a-HfO<sub>2</sub> with 6.7 F/nm², reaction Hf* + F* + Si(CH3)3(OCH3)(g) → Hf(OCH3)* + SiF(CH3)3(g) at a top Hf atom (originally bonded to 5 F and 1 O), simulation cell with a 1.19 nm² cross-section parallel to the surface; ωB97M-V//r2SCAN+rVV10 (remark: not checked against measurements; one patch of a glass that a learned potential made; the surface is metastable, as it has a lower form); ligand uptake energy (negative = exothermic): -0.51 eV
α-Al<sub>2</sub>O<sub>3</sub>(0001) slab with a fluorinated surface holding 10.2 F per nm², reaction Al* + F* + SiH4(g) → AlH* + SiH3F(g) at a top Al atom (originally bonded to 3 F and 3 O), 1.37 nm² cell of a rebuilt version of the surface; RPBE//r2SCAN+rVV10 (remark: not checked against measurements; a state may be metastable; the starting site has a lower form; the surface has many rebuilt forms, and lower ones may exist); ligand uptake energy (negative = exothermic): 0.56 eV
GaF<sub>3</sub> (amorphous), reaction GaCl2* + F* + SiCl4(g) → GaCl3* + SiFCl3(g) at a top Ga atom (originally bonded to 5 F), simulation cell with a 1.39 nm² cross-section parallel to the surface; HSE06-D3(BJ)//r2SCAN+rVV10 (remark: not checked against measurements; a state may be metastable; one site of one small amorphous model); ligand uptake energy (negative = exothermic): -0.43 eV
fluorinated β-Ga<sub>2</sub>O<sub>3</sub> (010) surface with an F coverage of 11.6 nm⁻², reaction Ga* + F* + CH3OH(g) → Ga(OCH3)* + HF(g) at a top Ga atom (originally bonded to 3 F and 2 O), simulation cell with a 1.37 nm² cross-section parallel to the surface; r2SCAN+rVV10 (remark: not checked against measurements; the surface is metastable, as it has a lower form); ligand uptake energy (negative = exothermic): -0.17 eV
β-ZrF4(-111), reaction Zr* + F* + HNMe2(g) → Zr(NMe2)* + HF(g) at a top Zr atom (originally bonded to 6 F), 1.80 nm² cell; RPBE//r2SCAN+rVV10 (remark: not checked against measurements); ligand uptake energy (negative = exothermic): 1.08 eV
(0001)-oriented LaF<sub>3</sub> surface, reaction La* + F* + CH4(g) → La(CH3)* + HF(g) at a top La atom (originally bonded to 9 F), simulation cell with a 1.33 nm² cross-section parallel to the surface; RPBE//r2SCAN+rVV10 (remark: not checked against measurements); ligand uptake energy (negative = exothermic): 3.09 eV
bare MgO(100), reaction MgCl2* + TMEDA(g) → MgCl2(TMEDA)* (TMEDA = tetramethylethylenediamine) at a top Mg atom (originally bonded to 5 O), 1.41 nm² cell; r2SCAN+rVV10 (remark: not checked against measurements; a state may be metastable); ligand uptake energy (negative = exothermic): -1.01 eV
(110)-oriented MgF<sub>2</sub> surface, reaction Mg(CO)* + CO(g) → Mg(CO)2* at a top Mg atom (originally bonded to 5 F), simulation cell with a 1.58 nm² cross-section parallel to the surface; rev-vdW-DF2//r2SCAN+rVV10 (remark: not checked against measurements; a state may be metastable); ligand uptake energy (negative = exothermic): 1.56 eV
(100)-oriented β-ZrF<sub>4</sub> surface, reaction Zr(OCH3)2* + F* + Si(CH3)3(OCH3)(g) → Zr(OCH3)3* + SiF(CH3)3(g) at a top Zr atom (originally bonded to 6 F), simulation cell with a 1.54 nm² cross-section parallel to the surface; rev-vdW-DF2//r2SCAN+rVV10 (remark: not checked against measurements; a state may be metastable); ligand uptake energy (negative = exothermic): -0.03 eV
HfF4(100), reaction Hf* + PMe3(g) → Hf(PMe3)* at a top Hf atom (originally bonded to 6 F), 1.52 nm² cell; RPBE//r2SCAN+rVV10 (remark: not checked against measurements); ligand uptake energy (negative = exothermic): -0.67 eV
AlOF (amorphous), reaction Al(Me2amd)* + F* + H(Me2amd)(g) → Al(Me2amd)2* + HF(g) (Me2amd = N,N'-dimethylacetamidinate) at a top Al atom (originally bonded to 4 F and 2 O), 1.39 nm² cell of a rebuilt version of the surface; ωB97M-V//r2SCAN+rVV10 (remark: not checked against measurements; a state may be metastable; one site of one small amorphous model); ligand uptake energy (negative = exothermic): 1.34 eV
AlF<sub>3</sub>/α-AlF<sub>3</sub>(01-12) with one AlF<sub>3</sub> unit added, reaction AlH* + F* + SiH4(g) → AlH2* + SiH3F(g) at the added Al atom (originally bonded to 5 F), simulation cell with a 1.92 nm² cross-section parallel to the surface; r2SCAN+rVV10 (remark: not checked against measurements; a state may be metastable); ligand uptake energy (negative = exothermic): 1.18 eV
bare (110) surface of rutile SnO<sub>2</sub>, reaction Sn* + H(Me2amd)(g) → Sn(Me2amd)* + H* (on O) (Me2amd = N,N'-dimethylacetamidinate) at a top Sn atom (originally bonded to 5 O), simulation cell with a 1.29 nm² cross-section parallel to the surface; RPBE//r2SCAN+rVV10 (remark: not checked against measurements; sensitive to the slab's thickness); ligand uptake energy (negative = exothermic): -1.35 eV
fluorinated m-ZrO<sub>2</sub>(-111) with 18.0 F/nm², reaction Zr* + NH3(g) → Zr(NH3)* at a top Zr atom (originally bonded to already come out onto the surface, 6.4 Å from its site, and has 6 F), 1.33 nm² cell of a rebuilt version of the surface; RPBE//r2SCAN+rVV10 (remark: not checked against measurements; includes a rearrangement of the surface; the surface has many rebuilt forms, and lower ones may exist; the surface is metastable, as it has a lower form); ligand uptake energy (negative = exothermic): 0.42 eV
fivefold-coordinated site on ScF<sub>3</sub>(100), reaction ScBr* + F* + HBr(g) → ScBr2* + HF(g) at a top Sc atom (originally bonded to 5 F), simulation cell with a 1.62 nm² cross-section parallel to the surface; ωB97M-V//r2SCAN+rVV10 (remark: not checked against measurements; a state may be metastable); ligand uptake energy (negative = exothermic): 0.02 eV
fluorinated m-ZrO<sub>2</sub>(-111) with 18.0 F/nm², reaction ZrBr2* + F* + HBr(g) → ZrBr3* + HF(g) at a top Zr atom (originally bonded to already come out onto the surface, 6.4 Å from its site, and has 6 F), 1.33 nm² cell of a rebuilt version of the surface; r2SCAN+rVV10 (remark: not checked against measurements; a state may be metastable; the surface has many rebuilt forms, and lower ones may exist; the surface is metastable, as it has a lower form); ligand uptake energy (negative = exothermic): 0.24 eV
clean (10-10) facet of wurtzite-structure ZnO, reaction Zn* + iPrOH(g) → Zn(OiPr)* + H* (on O) at a top Zn atom (originally bonded to 3 O), simulation cell with a 1.34 nm² cross-section parallel to the surface; RPBE//r2SCAN+rVV10 (remark: not checked against measurements); ligand uptake energy (negative = exothermic): -0.64 eV
AlN(0001), with three F for every four top Al atoms, reaction Al* + F* + Hacac(g) → Al(acac)* + HF(g) at a top Al atom (originally bonded to 3 N and 3 F), simulation cell with a 1.33 nm² cross-section parallel to the surface; HSE06-D3(BJ)//r2SCAN+rVV10 (remark: not checked against measurements; the polar slab has an unscreened field); ligand uptake energy (negative = exothermic): -2.39 eV
InF3(01-12), reaction In(OCH3)2* + F* + CH3OH(g) → In(OCH3)3* + HF(g) at a top In atom (originally bonded to 6 F), 1.17 nm² cell; rev-vdW-DF2//r2SCAN+rVV10 (remark: not checked against measurements); ligand uptake energy (negative = exothermic): 0.29 eV
(111)-oriented β-PbF<sub>2</sub> surface, reaction Pb* + F* + Hacac(g) → Pb(acac)* + HF(g) at a top Pb atom (originally bonded to 7 F), simulation cell with a 1.35 nm² cross-section parallel to the surface; HSE06-D3(BJ)//r2SCAN+rVV10 (remark: not checked against measurements); ligand uptake energy (negative = exothermic): 0.09 eV
α-cristobalite SiO<sub>2</sub>(101) with 4.9 × 10¹⁴ F atoms per cm², reaction Si* + F* + HBr(g) → SiBr* + HF(g) at a top Si atom (originally bonded to 3 O and 1 F), simulation cell with a 1.63 nm² cross-section parallel to the surface; rev-vdW-DF2//r2SCAN+rVV10 (remark: not checked against measurements); ligand uptake energy (negative = exothermic): 0.55 eV
pristine bixbyite In<sub>2</sub>O<sub>3</sub>(111) surface, reaction In(tfac)* + Htfac(g) → In(tfac)2* + H* (on O) (tfac = trifluoroacetylacetonate) at a top In atom (originally bonded to 5 O), simulation cell with a 1.78 nm² cross-section parallel to the surface; RPBE//r2SCAN+rVV10 (remark: not checked against measurements; a state may be metastable); ligand uptake energy (negative = exothermic): 0.14 eV
(110)-oriented ZnF<sub>2</sub> surface, reaction Zn* + F* + H(Me2amd)(g) → Zn(Me2amd)* + HF(g) (Me2amd = N,N'-dimethylacetamidinate) at a top Zn atom (originally bonded to 5 F), simulation cell with a 1.65 nm² cross-section parallel to the surface; RPBE//r2SCAN+rVV10 (remark: not checked against measurements); ligand uptake energy (negative = exothermic): 0.77 eV
(001)-oriented SnF<sub>4</sub> surface, reaction Sn* + F* + CH4(g) → Sn(CH3)* + HF(g) at a top Sn atom (originally bonded to 6 F), simulation cell with a 1.65 nm² cross-section parallel to the surface; ωB97M-V//r2SCAN+rVV10 (remark: not checked against measurements); ligand uptake energy (negative = exothermic): 0.03 eV